InGaAsP (R3m) by r2SCAN → crystallographic density Dx 4.97 g/cm3, energy relative to competing phases 44 meV/atom, atomization energy per atom 3.29 eV/atom
Cd₂CuInS₄ (I-4) by r2SCAN+rVV10 → crystallographic density Dx 4.82 g/cm3, energy relative to competing phases 6 meV/atom, atomization energy per atom 3.41 eV/atom
AlCuS₄Sn (Imma) by r2SCAN+rVV10 → crystallographic density Dx 4.27 g/cm3, energy relative to competing phases -15 meV/atom, atomization energy per atom 4.16 eV/atom [measured: AlCuS4Sn (α, cubic): density 4.08 g/cm³ (direct density measurement)]
SSb₃Zr₅ (P6₃/mcm) by r2SCAN+rVV10 → crystallographic density Dx 7.58 g/cm3, energy relative to competing phases -11 meV/atom, atomization energy per atom 5.70 eV/atom, density of states at the Fermi energy 0.51 per eV per atom